Simulation summary

| formula | functional | remark | 0 K thermochemical threshold energy [eV] |
|---|---|---|---|
| SnCl(AsH₃) + Cl⁺ + 2e⁻ channel in the electron ionization of gas-phase SnCl₂(AsH₃) | PBE0-D3(BJ)//ωB97X-D3(BJ) | not checked against measurements | 16.91 |